Relaxed structures from a DFT study of Nb at the coincidence interface of Ru(0001) with β-Si3N4(0001)

They can include metastable forms and reference structures, such as a clean host or a free molecule. Learned potentials proposed many of the starting structures, and made any amorphous part.

A periodic cell (N96NbRu149Si72), relaxed in r2SCAN with the first 67 atoms held:
318
Lattice="13.5215 0 0 -6.7608 11.71 0 0 0 24.551" pbc="T T T"
Ru 2.24 0.791 0.638
Ru 4.955 5.45 0.638
Ru -3.128 5.488 0.618
Ru -0.438 5.472 0.638
Ru 6.314 7.772 0.618
Ru -3.189 10.163 0.618
Ru 4.944 0.763 0.735
Ru -0.457 0.888 0.662
Ru -1.814 3.144 0.735
Ru 6.22 3.066 0.662
Ru 9.002 3.11 0.68
Ru 7.588 5.405 0.707
Ru -1.715 7.775 0.707
Ru 0.995 7.759 0.662
Ru 3.627 7.806 0.735
Ru -0.434 10.147 0.68
Ru -5.877 10.243 0.707
Ru 4.95 10.166 0.68
Ru 7.614 0.785 0.839
Ru 10.392 0.82 0.839
Ru 3.578 3.05 0.823
Ru 0.849 3.183 0.823
Ru 2.329 5.48 0.823
Ru -4.508 7.808 0.788
Ru 2.273 10.108 0.839
N 11.282 1.07 21.818
N 2.063 1.39 21.819
N 6.953 1.432 21.818
N 4.525 4.998 21.819
N 0.169 5.326 21.819
N 8.827 5.316 21.804
N -2.257 8.893 21.804
N 2.044 9.211 21.818
N 6.948 9.215 21.804
Si 9.543 3.704 21.879
Si -1.563 5.524 21.944
Si 5.563 6.399 21.944
Si 5.194 9.401 21.879
Si -1.219 10.318 21.879
Si -4.003 11.5 21.944
N 4.497 0.027 22.009
Si 5.221 1.648 21.953
Si -1.186 2.462 21.953
N -2.228 3.9 22.009
Si 2.723 7.603 21.953
N 4.488 7.787 22.009
N 9.013 0.001 23.216
Si 10.805 0.17 23.215
Si 7.971 1.469 23.215
N 8.974 2.833 23.203
N 2.252 3.904 23.213
Si 8.375 6.158 23.232
N -4.508 7.808 23.184
Si -2.761 8.08 23.232
Si 7.904 9.185 23.232
Si 1.502 10.075 23.215
N -0.181 10.261 23.203
N 4.724 10.329 23.203
Si 1.597 2.174 23.281
Si 4.079 4.202 23.281
Si 1.082 5.337 23.281
N -0.166 2.264 23.372
N 4.882 2.631 23.372
N -2.109 6.414 23.38
N 6.606 6.427 23.38
N 2.041 6.818 23.372
N -4.501 10.583 23.38
Ru 10.342 3.922 2.737
Ru 4.986 8.602 2.736
Ru -1.804 10.902 2.737
Ru 0.917 1.542 2.781
Ru 3.596 1.508 2.808
Ru 6.29 1.57 2.788
Ru 11.736 1.58 2.788
Ru -0.493 3.942 2.809
Ru 2.254 3.905 2.827
Ru 4.968 3.927 2.781
Ru 7.65 3.891 2.763
Ru -1.824 6.235 2.846
Ru 0.878 6.245 2.781
Ru 9.013 6.203 2.756
Ru 3.66 6.265 2.809
Ru 6.312 6.27 2.844
Ru -3.115 8.608 2.757
Ru -0.43 8.588 2.763
Ru 2.26 8.567 2.786
Ru 7.626 8.614 2.756
Ru -4.486 10.919 2.845
Ru 6.302 10.948 2.763
Ru 8.995 1.584 2.862
Ru 0.895 10.903 2.862
Ru 3.635 10.941 2.861
Ru 2.249 0.781 4.918
Ru 4.962 0.771 4.935
Ru 7.646 0.78 4.93
Ru 10.372 0.796 4.929
Ru 13.067 0.783 4.925
Ru 0.891 3.12 4.931
Ru 3.613 3.119 4.933
Ru 6.311 3.121 4.925
Ru 9.016 3.145 4.921
Ru 11.707 3.123 4.937
Ru -0.45 5.47 4.918
Ru 2.254 5.475 4.933
Ru 4.961 5.462 4.92
Ru 7.666 5.458 4.905
Ru 10.356 5.455 4.921
Ru -4.508 7.808 4.904
Ru -1.8 7.816 4.903
Ru 0.902 7.809 4.924
Ru 3.611 7.818 4.936
Ru 6.304 7.82 4.919
Ru -3.143 10.147 4.92
Ru -0.471 10.142 4.921
Ru 2.262 10.136 4.929
Ru 4.974 10.136 4.921
Ru 7.651 10.15 4.905
Ru 9.021 6.266 7.045
Ru -3.169 8.585 7.044
Ru 7.678 8.578 7.045
Ru 0.907 1.564 7.088
Ru 3.609 1.578 7.091
Ru 6.315 1.586 7.088
Ru 9.023 1.566 7.084
Ru 11.742 1.553 7.09
Ru -0.437 3.9 7.091
Ru 2.255 3.906 7.093
Ru 4.958 3.907 7.086
Ru 7.673 3.902 7.066
Ru 10.377 3.891 7.07
Ru 0.904 6.246 7.086
Ru 3.597 6.241 7.09
Ru 6.315 6.241 7.088
Ru -1.794 6.252 7.087
Ru -0.449 8.598 7.064
Ru 2.236 8.581 7.087
Ru 4.945 8.591 7.07
Ru -4.511 10.935 7.087
Ru -1.793 10.946 7.069
Ru 0.9 10.936 7.08
Ru 3.608 10.928 7.082
Ru 6.305 10.928 7.063
Ru 10.348 5.473 9.144
Ru 6.327 7.822 9.145
Ru -1.827 7.869 9.149
Ru -3.148 10.13 9.144
Ru -0.431 0.745 9.243
Ru 2.25 0.814 9.176
Ru 4.967 0.848 9.211
Ru 7.666 0.796 9.21
Ru 10.378 0.775 9.21
Ru -1.749 3.086 9.213
Ru 9.019 3.111 9.205
Ru 6.335 3.158 9.241
Ru 4.935 5.447 9.176
Ru -0.42 5.454 9.177
Ru 7.729 5.458 9.152
Ru -4.506 7.809 9.231
Ru 0.862 7.813 9.241
Ru 3.545 7.783 9.21
Ru 2.243 10.146 9.208
Ru 7.624 10.098 9.15
Ru -0.441 10.159 9.202
Ru 4.947 10.155 9.204
Ru 0.919 3.101 9.284
Ru 3.62 3.15 9.286
Ru 2.224 5.464 9.284
Ru -1.847 6.284 11.109
Ru 6.368 6.272 11.109
Ru -4.512 10.873 11.108
Ru 10.477 3.918 11.216
Ru 4.915 8.491 11.217
Ru -1.86 11.017 11.216
Ru 11.73 1.425 11.284
Ru 9.04 1.508 11.261
Ru 6.429 1.641 11.283
Ru 7.705 4.002 11.326
Ru 9.041 6.199 11.31
Ru -3.119 8.634 11.312
Ru -0.55 8.583 11.318
Ru 7.608 8.595 11.312
Ru 2.133 8.652 11.283
Ru 6.374 10.848 11.32
Ru 3.55 10.942 11.258
Ru 0.937 10.976 11.257
Ru 0.961 1.482 11.353
Ru 3.583 1.623 11.366
Ru -0.376 3.906 11.37
Ru 5.006 3.994 11.353
Ru 0.805 6.244 11.352
Ru 3.566 6.196 11.363
Nb 2.259 3.905 11.573
N 2.092 1.397 13.223
N 4.505 5.019 13.223
N 0.16 5.297 13.222
N 8.669 5.287 13.226
N -2.159 8.773 13.23
N 7.002 9.364 13.228
N 11.307 1.21 13.324
N 6.821 1.387 13.324
Si 5.115 1.553 13.329
Si -1.216 2.604 13.328
Si 9.379 3.723 13.312
Si -1.58 5.591 13.276
Si 5.628 6.379 13.275
Si 2.858 7.561 13.329
N 2.153 9.122 13.324
Si 5.293 9.532 13.312
Si -1.158 10.167 13.314
Si -4.053 11.454 13.276
N 11.144 3.978 13.357
N 4.63 7.876 13.356
N -2.258 11.571 13.357
N 2.253 3.905 14.42
N 9.013 0.002 14.556
Si 10.764 0.255 14.627
Si 7.919 1.391 14.628
Si 1.555 2.285 14.62
Si 4.005 4.112 14.62
Si 1.197 5.318 14.62
Si 8.276 6.205 14.638
N 9.012 7.807 14.581
Si -2.755 7.972 14.64
Si 7.994 9.246 14.639
Si 1.596 10.069 14.627
N -0.181 2.52 14.727
N 4.669 2.49 14.728
N 8.935 2.831 14.71
N -2.039 6.393 14.743
N 6.551 6.376 14.742
N 2.268 6.705 14.727
N -0.16 10.229 14.71
N 4.743 10.364 14.709
N -4.518 10.655 14.742
N 4.516 0.003 16.113
N 11.267 1.056 16.116
N 2.023 1.438 16.096
N 6.973 1.426 16.116
Si 5.224 1.621 16.146
Si -1.211 2.473 16.145
Si 9.496 3.713 16.119
N 11.262 3.895 16.113
N 4.503 4.94 16.096
N 0.231 5.337 16.096
N 8.781 5.33 16.091
Si -1.536 5.508 16.142
Si 5.535 6.384 16.141
Si 2.744 7.62 16.145
N 4.499 7.817 16.112
N -2.248 8.846 16.092
N 2.038 9.232 16.116
N 6.983 9.247 16.092
Si 5.225 9.438 16.118
Si -1.204 10.274 16.119
Si -4.003 11.532 16.142
N 9.013 0.001 17.532
Si 10.77 0.194 17.54
Si 7.967 1.427 17.54
Si 1.534 2.289 17.539
N 2.252 3.905 17.501
Si 4.01 4.091 17.539
Si 1.212 5.334 17.539
Si 8.295 6.192 17.528
N -4.509 7.808 17.52
Si -2.751 7.994 17.529
Si 7.973 9.238 17.529
Si 1.541 10.093 17.54
N -0.222 2.46 17.582
N 4.74 2.484 17.582
N 8.995 2.868 17.555
N -2.013 6.382 17.576
N 6.53 6.36 17.575
N 2.238 6.77 17.582
N -0.221 10.263 17.555
N 4.744 10.293 17.555
N -4.521 10.682 17.576
N 4.503 0.004 19.029
N 11.286 1.036 18.982
N 2.016 1.425 18.981
N 6.98 1.452 18.982
Si 5.22 1.621 19.028
Si -1.21 2.476 19.028
Si 9.512 3.716 18.99
N -2.252 3.905 19.029
N 4.517 4.94 18.982
N 0.223 5.349 18.981
N 8.775 5.327 18.967
Si -1.538 5.52 19.022
Si 5.547 6.379 19.022
Si 2.746 7.617 19.028
N 4.505 7.805 19.028
N -2.241 8.842 18.967
N 2.012 9.225 18.982
N 6.983 9.255 18.967
Si 5.22 9.422 18.99
Si -1.214 10.286 18.99
Si -4.013 11.524 19.022
N 9.013 0.001 20.439
Si 10.776 0.181 20.409
Si 7.976 1.438 20.409
Si 1.538 2.287 20.419
N 9.018 2.867 20.419
N 2.252 3.905 20.436
Si 4.011 4.095 20.419
Si 1.208 5.332 20.419
Si 8.296 6.195 20.398
N -4.508 7.808 20.417
Si -2.753 7.993 20.398
Si 7.975 9.235 20.398
Si 1.527 10.094 20.409
N -0.232 10.282 20.419
N 4.732 10.274 20.419
N -0.217 2.463 20.47
N 4.735 2.487 20.47
N -2.029 6.382 20.465
N 6.539 6.374 20.465
N 2.239 6.763 20.47
N -4.513 10.668 20.465

A periodic cell (N96NbRu149Si72), relaxed in r2SCAN with the first 67 atoms held:
318
Lattice="13.5215 0 0 -6.7608 11.71 0 0 0 24.551" pbc="T T T"
Ru 2.24 0.791 0.638
Ru 4.955 5.45 0.638
Ru -3.128 5.488 0.618
Ru -0.438 5.472 0.638
Ru 6.314 7.772 0.618
Ru -3.189 10.163 0.618
Ru 4.944 0.763 0.735
Ru -0.457 0.888 0.662
Ru -1.814 3.144 0.735
Ru 6.22 3.066 0.662
Ru 9.002 3.11 0.68
Ru 7.588 5.405 0.707
Ru -1.715 7.775 0.707
Ru 0.995 7.759 0.662
Ru 3.627 7.806 0.735
Ru -0.434 10.147 0.68
Ru -5.877 10.243 0.707
Ru 4.95 10.166 0.68
Ru 7.614 0.785 0.839
Ru 10.392 0.82 0.839
Ru 3.578 3.05 0.823
Ru 0.849 3.183 0.823
Ru 2.329 5.48 0.823
Ru -4.508 7.808 0.788
Ru 2.273 10.108 0.839
N 11.282 1.07 21.818
N 2.063 1.39 21.819
N 6.953 1.432 21.818
N 4.525 4.998 21.819
N 0.169 5.326 21.819
N 8.827 5.316 21.804
N -2.257 8.893 21.804
N 2.044 9.211 21.818
N 6.948 9.215 21.804
Si 9.543 3.704 21.879
Si -1.563 5.524 21.944
Si 5.563 6.399 21.944
Si 5.194 9.401 21.879
Si -1.219 10.318 21.879
Si -4.003 11.5 21.944
N 4.497 0.027 22.009
Si 5.221 1.648 21.953
Si -1.186 2.462 21.953
N -2.228 3.9 22.009
Si 2.723 7.603 21.953
N 4.488 7.787 22.009
N 9.013 0.001 23.216
Si 10.805 0.17 23.215
Si 7.971 1.469 23.215
N 8.974 2.833 23.203
N 2.252 3.904 23.213
Si 8.375 6.158 23.232
N -4.508 7.808 23.184
Si -2.761 8.08 23.232
Si 7.904 9.185 23.232
Si 1.502 10.075 23.215
N -0.181 10.261 23.203
N 4.724 10.329 23.203
Si 1.597 2.174 23.281
Si 4.079 4.202 23.281
Si 1.082 5.337 23.281
N -0.166 2.264 23.372
N 4.882 2.631 23.372
N -2.109 6.414 23.38
N 6.606 6.427 23.38
N 2.041 6.818 23.372
N -4.501 10.583 23.38
Ru 10.341 3.924 2.738
Ru 4.983 8.604 2.735
Ru -1.805 10.901 2.736
Ru 0.912 1.543 2.778
Ru 3.594 1.509 2.804
Ru 6.289 1.569 2.787
Ru 11.733 1.58 2.787
Ru -0.496 3.941 2.808
Ru 2.251 3.907 2.819
Ru 4.965 3.927 2.78
Ru 7.649 3.892 2.769
Ru -1.83 6.236 2.846
Ru 0.875 6.246 2.778
Ru 9.012 6.203 2.758
Ru 3.655 6.265 2.808
Ru 6.31 6.273 2.84
Ru -3.119 8.608 2.758
Ru -0.434 8.588 2.764
Ru 2.256 8.568 2.785
Ru 7.625 8.614 2.756
Ru -4.49 10.917 2.842
Ru 6.3 10.948 2.761
Ru 8.992 1.583 2.861
Ru 0.892 10.903 2.862
Ru 3.631 10.941 2.861
Ru 2.244 0.779 4.906
Ru 4.954 0.771 4.932
Ru 7.641 0.782 4.934
Ru 10.368 0.794 4.927
Ru 13.061 0.786 4.923
Ru 0.881 3.118 4.922
Ru 3.607 3.115 4.923
Ru 6.304 3.122 4.921
Ru 9.007 3.145 4.923
Ru 11.703 3.124 4.934
Ru -0.459 5.471 4.911
Ru 2.246 5.481 4.924
Ru 4.956 5.464 4.913
Ru 7.659 5.456 4.907
Ru 10.348 5.456 4.926
Ru -1.806 7.817 4.905
Ru 0.897 7.808 4.926
Ru 3.604 7.818 4.931
Ru 6.299 7.824 4.916
Ru 9.009 7.808 4.906
Ru -3.149 10.146 4.919
Ru -0.476 10.141 4.923
Ru 2.257 10.138 4.931
Ru 4.968 10.138 4.919
Ru 7.647 10.149 4.904
Ru 2.244 3.909 7.041
Ru 9.019 6.258 7.044
Ru -3.177 8.586 7.048
Ru 7.67 8.577 7.042
Ru 0.893 1.569 7.089
Ru 3.601 1.583 7.088
Ru 6.31 1.573 7.081
Ru 9.01 1.563 7.081
Ru 11.728 1.554 7.086
Ru -0.443 3.894 7.093
Ru 4.937 3.91 7.074
Ru 7.664 3.903 7.089
Ru 10.367 3.9 7.066
Ru 0.9 6.25 7.09
Ru 3.581 6.242 7.094
Ru 6.299 6.249 7.066
Ru -1.813 6.255 7.09
Ru -0.459 8.598 7.068
Ru 2.228 8.582 7.087
Ru 4.93 8.596 7.067
Ru -4.52 10.931 7.078
Ru -1.803 10.941 7.069
Ru 0.89 10.939 7.085
Ru 3.597 10.931 7.085
Ru 6.297 10.931 7.062
Ru 6.31 7.837 9.128
Ru -3.164 10.137 9.148
Ru 7.616 10.103 9.149
Ru 2.241 0.808 9.16
Ru 4.945 0.845 9.198
Ru 7.66 0.8 9.215
Ru 10.365 0.775 9.208
Ru 13.082 0.754 9.248
Ru -1.757 3.091 9.211
Ru 9.01 3.117 9.223
Ru 6.299 3.159 9.195
Ru 4.928 5.443 9.164
Ru 7.703 5.449 9.164
Ru -0.436 5.461 9.161
Ru 10.332 5.464 9.17
Ru 0.853 7.81 9.245
Ru 3.534 7.784 9.207
Ru 9.004 7.808 9.239
Ru -1.835 7.87 9.157
Ru 2.232 10.147 9.21
Ru -0.451 10.158 9.208
Ru 4.941 10.16 9.202
Ru 0.894 3.092 9.258
Ru 3.619 3.138 9.256
Ru 2.216 5.486 9.261
Ru -1.841 6.283 11.115
Ru 6.313 6.304 11.092
Ru -4.525 10.886 11.112
Ru 10.504 3.916 11.242
Ru 4.885 8.498 11.223
Ru -1.877 11.034 11.217
Ru 11.705 1.426 11.283
Ru 9.031 1.499 11.263
Ru 6.411 1.642 11.256
Ru 2.241 3.91 11.256
Ru 9.032 6.201 11.308
Ru -0.553 8.569 11.331
Ru 7.585 8.599 11.305
Ru -3.116 8.655 11.312
Ru 2.124 8.658 11.285
Ru 3.541 10.93 11.257
Ru 6.378 10.87 11.318
Ru 0.926 10.979 11.26
Ru 0.964 1.511 11.365
Ru 3.563 1.659 11.378
Ru -0.342 3.903 11.365
Ru 4.932 3.999 11.373
Ru 0.82 6.225 11.351
Ru 3.537 6.184 11.372
Nb 7.653 4.044 11.479
N 2.117 1.39 13.225
N 4.507 5.032 13.232
N 0.191 5.313 13.221
N -2.141 8.778 13.228
N 7.024 9.354 13.229
N 11.34 1.215 13.33
N 6.852 1.477 13.316
Si 5.129 1.578 13.322
Si -1.148 2.584 13.322
N 8.655 5.189 13.264
Si -1.535 5.605 13.283
Si 5.642 6.376 13.282
Si 2.88 7.558 13.333
N 2.167 9.118 13.321
Si 5.318 9.529 13.314
Si -1.135 10.172 13.308
Si -4.024 11.451 13.283
Si 9.508 3.694 13.402
N -2.292 3.976 13.375
N 4.647 7.88 13.36
N -2.225 11.583 13.359
N 9.029 0.001 14.544
N 2.269 3.905 14.533
Si 10.783 0.257 14.627
Si 7.94 1.395 14.633
Si 1.596 2.293 14.628
Si 4 4.119 14.628
Si 1.226 5.306 14.624
Si 8.295 6.175 14.646
N -4.491 7.782 14.569
Si -2.737 7.968 14.637
Si 8.016 9.23 14.638
Si 1.613 10.067 14.626
N -0.145 2.511 14.735
N 4.677 2.496 14.729
N -2.021 6.391 14.746
N 6.571 6.371 14.746
N 2.288 6.705 14.728
N -0.142 10.235 14.707
N 4.761 10.365 14.707
N -4.489 10.638 14.743
N 9.005 2.798 14.762
N 4.532 0.001 16.112
N 11.288 1.054 16.116
N 2.043 1.426 16.104
N 6.986 1.43 16.114
Si 5.233 1.624 16.143
Si -1.186 2.47 16.145
N -2.235 3.895 16.127
N 4.523 4.942 16.104
N 0.245 5.342 16.098
N 8.797 5.318 16.108
Si -1.515 5.51 16.148
Si 5.552 6.381 16.145
Si 2.76 7.616 16.146
N 4.517 7.816 16.113
N -2.233 8.844 16.089
N 2.054 9.231 16.114
N 7.001 9.242 16.089
Si 5.242 9.436 16.117
Si -1.189 10.274 16.116
Si -3.988 11.525 16.145
Si 9.525 3.706 16.159
N 9.025 0 17.528
Si 10.784 0.194 17.538
Si 7.977 1.423 17.544
Si 1.552 2.285 17.542
N 2.265 3.902 17.525
Si 4.021 4.093 17.541
Si 1.224 5.33 17.541
Si 8.307 6.191 17.536
N -4.496 7.805 17.519
Si -2.738 7.993 17.527
Si 7.984 9.235 17.53
Si 1.553 10.091 17.538
N -0.206 2.457 17.586
N 4.751 2.484 17.582
N 9.008 2.861 17.579
N -2.003 6.382 17.578
N 6.544 6.362 17.582
N 2.251 6.768 17.583
N -0.21 10.261 17.555
N 4.757 10.292 17.553
N -4.508 10.675 17.579
N 4.511 0.002 19.029
N 11.294 1.035 18.982
N 2.025 1.421 18.987
N 6.986 1.448 18.983
Si 5.226 1.619 19.027
Si -1.2 2.475 19.028
Si 9.52 3.716 19.006
N -2.244 3.905 19.035
N 4.527 4.94 18.985
N 0.23 5.349 18.982
N 8.784 5.326 18.976
Si -1.53 5.521 19.024
Si 5.554 6.379 19.024
Si 2.754 7.615 19.029
N 4.512 7.804 19.03
N -2.233 8.842 18.967
N 2.02 9.225 18.982
N 6.991 9.253 18.966
Si 5.228 9.421 18.989
Si -1.206 10.285 18.989
Si -4.005 11.522 19.024
N 9.017 0 20.439
Si 10.78 0.181 20.407
Si 7.978 1.435 20.411
Si 1.542 2.287 20.419
N 9.02 2.865 20.427
N 2.256 3.904 20.442
Si 4.014 4.094 20.419
Si 1.212 5.331 20.42
Si 8.299 6.197 20.4
N -4.505 7.809 20.418
Si -2.75 7.994 20.396
Si 7.978 9.235 20.398
Si 1.531 10.094 20.408
N -0.228 10.281 20.421
N 4.736 10.274 20.418
N -0.213 2.463 20.473
N 4.739 2.486 20.47
N -2.026 6.383 20.466
N 6.543 6.375 20.469
N 2.242 6.763 20.471
N -4.51 10.666 20.467

A periodic cell (N96NbRu150Si72), relaxed in r2SCAN with the first 67 atoms held:
319
Lattice="13.5215 0 0 -6.7608 11.71 0 0 0 24.551" pbc="T T T"
Ru 2.24 0.791 0.638
Ru 4.955 5.45 0.638
Ru -3.128 5.488 0.618
Ru -0.438 5.472 0.638
Ru 6.314 7.772 0.618
Ru -3.189 10.163 0.618
Ru 4.944 0.763 0.735
Ru -0.457 0.888 0.662
Ru -1.814 3.144 0.735
Ru 6.22 3.066 0.662
Ru 9.002 3.11 0.68
Ru 7.588 5.405 0.707
Ru -1.715 7.775 0.707
Ru 0.995 7.759 0.662
Ru 3.627 7.806 0.735
Ru -0.434 10.147 0.68
Ru -5.877 10.243 0.707
Ru 4.95 10.166 0.68
Ru 7.614 0.785 0.839
Ru 10.392 0.82 0.839
Ru 3.578 3.05 0.823
Ru 0.849 3.183 0.823
Ru 2.329 5.48 0.823
Ru -4.508 7.808 0.788
Ru 2.273 10.108 0.839
N 11.282 1.07 21.818
N 2.063 1.39 21.819
N 6.953 1.432 21.818
N 4.525 4.998 21.819
N 0.169 5.326 21.819
N 8.827 5.316 21.804
N -2.257 8.893 21.804
N 2.044 9.211 21.818
N 6.948 9.215 21.804
Si 9.543 3.704 21.879
Si -1.563 5.524 21.944
Si 5.563 6.399 21.944
Si 5.194 9.401 21.879
Si -1.219 10.318 21.879
Si -4.003 11.5 21.944
N 4.497 0.027 22.009
Si 5.221 1.648 21.953
Si -1.186 2.462 21.953
N -2.228 3.9 22.009
Si 2.723 7.603 21.953
N 4.488 7.787 22.009
N 9.013 0.001 23.216
Si 10.805 0.17 23.215
Si 7.971 1.469 23.215
N 8.974 2.833 23.203
N 2.252 3.904 23.213
Si 8.375 6.158 23.232
N -4.508 7.808 23.184
Si -2.761 8.08 23.232
Si 7.904 9.185 23.232
Si 1.502 10.075 23.215
N -0.181 10.261 23.203
N 4.724 10.329 23.203
Si 1.597 2.174 23.281
Si 4.079 4.202 23.281
Si 1.082 5.337 23.281
N -0.166 2.264 23.372
N 4.882 2.631 23.372
N -2.109 6.414 23.38
N 6.606 6.427 23.38
N 2.041 6.818 23.372
N -4.501 10.583 23.38
Ru 10.342 3.919 2.734
Ru 4.986 8.599 2.735
Ru -1.804 10.898 2.735
Ru 0.916 1.537 2.776
Ru 3.595 1.503 2.801
Ru 6.289 1.565 2.783
Ru 11.738 1.573 2.784
Ru -0.492 3.936 2.804
Ru 2.253 3.902 2.817
Ru 4.969 3.922 2.782
Ru 7.648 3.888 2.759
Ru -1.826 6.233 2.841
Ru 0.879 6.241 2.777
Ru 9.012 6.199 2.754
Ru 3.66 6.26 2.802
Ru 6.314 6.265 2.84
Ru -3.116 8.604 2.756
Ru -0.432 8.585 2.759
Ru 2.26 8.563 2.783
Ru 7.627 8.609 2.754
Ru -4.487 10.912 2.842
Ru 6.302 10.943 2.761
Ru 8.995 1.579 2.857
Ru 0.894 10.898 2.858
Ru 3.636 10.934 2.858
Ru 2.25 0.768 4.906
Ru 4.96 0.762 4.936
Ru 7.646 0.768 4.924
Ru 10.375 0.782 4.923
Ru 13.07 0.773 4.921
Ru 0.887 3.108 4.92
Ru 3.616 3.107 4.918
Ru 6.309 3.113 4.919
Ru 9.018 3.137 4.914
Ru 11.71 3.113 4.924
Ru 7.664 5.449 4.908
Ru 10.355 5.447 4.914
Ru -0.453 5.463 4.906
Ru 2.254 5.473 4.921
Ru 4.964 5.456 4.91
Ru -1.802 7.81 4.901
Ru 0.902 7.8 4.917
Ru 3.611 7.809 4.931
Ru 6.306 7.812 4.912
Ru 9.012 7.8 4.905
Ru -3.143 10.136 4.921
Ru -0.473 10.133 4.919
Ru 2.263 10.128 4.924
Ru 4.976 10.125 4.92
Ru 7.652 10.138 4.904
Ru 2.255 3.891 7.042
Ru 7.671 3.883 7.048
Ru 9.022 6.25 7.038
Ru -3.173 8.57 7.046
Ru 7.676 8.559 7.049
Ru 9.024 1.537 7.059
Ru 11.743 1.535 7.076
Ru 0.901 1.553 7.085
Ru 3.606 1.565 7.079
Ru 6.312 1.561 7.067
Ru -0.432 3.879 7.08
Ru 4.947 3.891 7.087
Ru 10.387 3.881 7.054
Ru -1.804 6.244 7.07
Ru 0.902 6.237 7.074
Ru 3.596 6.228 7.077
Ru 6.313 6.234 7.068
Ru -0.455 8.584 7.057
Ru 2.236 8.568 7.077
Ru 4.953 8.572 7.074
Ru -4.513 10.912 7.079
Ru -1.798 10.932 7.074
Ru 0.898 10.919 7.072
Ru 3.613 10.91 7.075
Ru 6.308 10.911 7.064
Ru 9.057 3.078 9.131
Ru -0.435 5.443 9.148
Ru 7.716 5.44 9.121
Ru 10.342 5.45 9.14
Ru -1.828 7.851 9.147
Ru 10.384 0.746 9.198
Ru 13.094 0.731 9.244
Ru 2.248 0.787 9.158
Ru 4.957 0.841 9.204
Ru 7.665 0.772 9.195
Ru -1.735 3.068 9.192
Ru 0.903 3.081 9.25
Ru 3.624 3.12 9.235
Ru 6.315 3.135 9.193
Ru 4.948 5.438 9.173
Ru 2.226 5.463 9.217
Ru 0.855 7.793 9.235
Ru 3.55 7.77 9.191
Ru 6.336 7.785 9.167
Ru -3.158 10.118 9.154
Ru -0.444 10.142 9.198
Ru 2.241 10.139 9.186
Ru 4.956 10.132 9.204
Ru 7.627 10.078 9.158
Ru 9.01 7.78 9.251
Ru -1.849 6.269 11.1
Ru -4.515 10.873 11.119
Ru 9.046 1.487 11.222
Ru 2.266 3.915 11.236
Ru 7.715 3.889 11.2
Ru 10.496 3.893 11.205
Ru 6.385 6.204 11.176
Ru 4.905 8.456 11.214
Ru -1.866 11.029 11.22
Ru 0.926 10.96 11.243
Ru 11.716 1.414 11.279
Ru 6.428 1.612 11.267
Ru 9.019 6.146 11.323
Ru 0.844 6.208 11.339
Ru 3.52 6.231 11.251
Ru -3.114 8.625 11.312
Ru -0.548 8.563 11.306
Ru 2.133 8.643 11.262
Ru 7.605 8.58 11.323
Ru 3.555 10.912 11.258
Ru 6.384 10.857 11.324
Ru 0.961 1.508 11.352
Ru 3.541 1.66 11.383
Ru -0.339 3.901 11.366
Ru 4.931 3.982 11.472
N 2.115 1.414 13.232
N 0.164 5.325 13.227
N -2.131 8.798 13.236
N 6.985 9.37 13.244
N 11.268 1.271 13.334
Si 5.026 1.589 13.287
Si -1.196 2.622 13.306
Si 9.447 3.792 13.264
Si -1.56 5.633 13.273
Si 5.594 6.503 13.283
Si 2.826 7.572 13.301
N 2.136 9.143 13.318
Si 5.276 9.598 13.279
Si -1.128 10.19 13.297
Si -4.035 11.473 13.275
N 6.775 1.751 13.39
N 11.181 4.01 13.364
N 4.758 4.92 13.412
N 8.65 5.32 13.381
N 4.596 7.93 13.376
N -2.232 11.59 13.389
Nb 6.736 4.024 13.522
N 8.994 0.041 14.542
N 2.247 3.931 14.54
Si 10.761 0.288 14.619
Si 1.56 2.31 14.617
Si 1.195 5.332 14.62
N -4.488 7.885 14.613
Si -2.726 8.018 14.644
Si 7.989 9.304 14.64
Si 1.596 10.086 14.62
Si 7.909 1.405 14.652
N -0.179 2.53 14.722
N 8.798 2.96 14.681
Si 3.95 4.13 14.725
Si 8.349 6.308 14.732
N -2.051 6.42 14.745
N 2.286 6.711 14.721
N -0.151 10.288 14.713
N 4.734 10.399 14.708
N -4.517 10.694 14.747
N 4.704 2.545 14.756
N 6.575 6.296 14.76
N 4.514 0.028 16.125
N 11.243 1.087 16.114
N 6.97 1.445 16.131
N 2.03 1.463 16.101
Si -1.214 2.493 16.135
Si 9.486 3.765 16.135
N 11.248 3.915 16.1
N 0.222 5.362 16.099
Si -1.54 5.534 16.14
Si 2.751 7.633 16.136
N 4.515 7.83 16.109
N -2.229 8.873 16.103
N 2.045 9.25 16.109
N 6.983 9.265 16.092
Si 5.225 9.463 16.11
Si -1.198 10.305 16.122
Si -4.008 11.56 16.148
Si 5.218 1.633 16.173
N 4.5 4.963 16.164
N 8.797 5.383 16.152
Si 5.534 6.394 16.183
N 9.013 0.016 17.528
Si 10.769 0.21 17.539
Si 1.53 2.305 17.544
N 8.985 2.891 17.549
N 2.247 3.921 17.534
Si 1.206 5.352 17.54
N -4.505 7.836 17.535
Si -2.743 8.015 17.535
Si 7.972 9.262 17.533
Si 1.543 10.105 17.54
Si 7.97 1.437 17.556
N -0.229 2.474 17.575
N 4.739 2.5 17.602
Si 3.998 4.104 17.589
Si 8.3 6.228 17.582
N -2.018 6.398 17.578
N 6.535 6.38 17.602
N 2.24 6.786 17.575
N -0.217 10.286 17.558
N 4.743 10.31 17.551
N -4.523 10.702 17.576
N 4.504 0.012 19.032
N 11.283 1.047 18.981
N 2.013 1.435 18.982
N 6.981 1.461 18.988
Si 5.22 1.626 19.042
Si -1.211 2.486 19.026
Si 9.513 3.727 18.997
N -2.253 3.916 19.022
N 4.518 4.953 19.011
N 8.778 5.338 18.991
N 0.22 5.363 18.982
Si -1.539 5.533 19.023
Si 5.542 6.394 19.044
Si 2.744 7.627 19.027
N 4.503 7.817 19.027
N -2.235 8.854 18.973
N 2.012 9.235 18.979
N 6.981 9.268 18.967
Si 5.219 9.435 18.988
Si -1.211 10.296 18.995
Si -4.014 11.536 19.026
N 9.014 0.005 20.435
Si 10.776 0.186 20.41
Si 7.977 1.439 20.416
Si 1.535 2.291 20.424
N 9.019 2.869 20.417
N 2.249 3.908 20.442
Si 4.005 4.097 20.435
Si 1.206 5.337 20.421
Si 8.297 6.205 20.416
N -4.509 7.816 20.418
Si -2.753 7.999 20.401
Si 7.973 9.242 20.4
Si 1.529 10.098 20.413
N -0.229 10.288 20.42
N 4.732 10.28 20.418
N -0.219 2.468 20.467
N 4.732 2.49 20.476
N -2.031 6.387 20.466
N 6.541 6.385 20.474
N 2.238 6.768 20.465
N -4.514 10.673 20.463
